Calculated properties

Q: What does TASK on r2SCAN+rVV10 geometries give for a short-circuited Pt(111)/wurtzite AlN(0001)/Pt(111) capacitor (8 cation planes thick, fcc Pt strained to fit the film, abrupt single-domain model, with 2/3 N added for each outermost cation at its top interface) (remark: not checked against measurements; an electrode reconstructed)?
A: The difference between the polarities in the two interfaces' mean electron barrier (polarized up minus down) is -0.26 eV.

Task: estimate the r2SCAN+rVV10 result for an MFM capacitor at V = 0 (film: Pca21 Hf0.5Zr0.5O2 (001), both electrodes: RuO2 (100) with O termination) (8 cation planes thick, ordered alloy, rutile RuO2 strained to fit the film, abrupt single-domain model, polarization counted from cubic fluorite, with 1/2 H added for each outermost cation at its top interface) (remark: not checked against measurements; an electrode reconstructed; sensitive to spin).
Answer: difference between the polarities in the two interfaces' mean electron barrier (polarized up minus down) 0.36 eV

Q: What does RPBE on r2SCAN+rVV10 geometries give for a shorted metal-ferroelectric-metal structure of Pca2_1 ZrO2(001) with Mo(110) as top and bottom electrodes (8 cation planes thick, bcc Mo strained to fit the film, abrupt single-domain model, polarization counted from cubic fluorite, with 1/2 O removed and 1/2 F added for each outermost cation at its top interface) (remark: not checked against measurements)?
A: The difference between the polarities in the two interfaces' mean electron barrier (polarized up minus down) is 0.12 eV and the energy difference between the polarities (polarized up minus down) is -0.13 J/m².

Task: estimate the r2SCAN+rVV10 result for a short-circuited Mo(110)/wurtzite Al0.67Sc0.33N(0001)/Mo(110) capacitor (8 cation planes thick, ordered alloy with zigzag chains of the rarer cation, bcc Mo strained to fit the film, abrupt single-domain model, with 1 N removed and 1 O added for each outermost cation at its top interface) (remark: not checked against measurements).
Answer: difference between the polarities in the two interfaces' mean electron barrier (polarized up minus down) -0.34 eV, energy difference between the polarities (polarized up minus down) -0.76 J/m² and voltage on the top electrode that makes both polarities equally stable (to first order) 0.35 V